| Formula | Space group | Case | Theory | Remark | Fermi level above the bulk VBM at which the defect at the core changes between charge states +1 and 0 [eV] | Fermi level above the bulk VBM at which the defect at the core changes between charge states 0 and -1 [eV] | Bulk defect level (+1/0) above E_v [eV] |
|---|---|---|---|---|---|---|---|
| SiC | F-43m | V on Si's site at the perfect screw dislocation, Burgers vector 1/2⟨110⟩, line along ⟨110⟩, core structure: glide set, reconstructed with a double period, one defect per 12.3 Å of line | r2SCAN | not checked against measurements | 0.74 | 1.64 | 1.07 |